compound; space group; functional; remark; mixing energy relative to CsReN₂F₂ and RbReN₂F₂ in the C2/c structure [meV atom⁻¹]
ordered Cs₀.₅Rb₀.₅ReN₂F₂; C2; PBEsol; doubtful: the cell and its end members may not have kept one structure; 2.109